Simulation summary

When Nb₂CN (R3̄m) (+1.6% strain applied along the [0001] axis) is calculated with DFT-PBEsol, the electronic density of states near the Fermi level (within about 0.2 eV) is 0.319 states/eV per atom, the average Fermi velocity is 7.158 10⁵ m/s, the energy relative to the unstrained structure is 3.475 meV per atom and the σ (uniaxial, tension positive) is 6.372 GPa. We ran MACE-MPA-0 (machine-learned potential) on Hf₂ZrGeO₈ (C222) and found that its cell volume per atom is 13.5 Å^3/atom.